Simulation summary

Formula & System & Theory & Remark & Shift of the top interface's electron barrier from the stoichiometric interface's [eV] \\
\hline
a shorted capacitor of polar (Pca21) Hf0.5Zr0.5O2 (001) between Ti-ended TiN(111) electrodes & 8 cation planes thick, ordered alloy, rock-salt TiN strained to fit the film, abrupt single-domain model, polarization counted from cubic fluorite, with Nb in place of all the outermost cations and 1/2 O added for each outermost cation at its top interface, polarized away from the top interface & PBEsol on r²SCAN+rVV10 geometries & not checked against measurements; the film became distorted at an interface; the reference film became distorted at an interface & 0.65 \\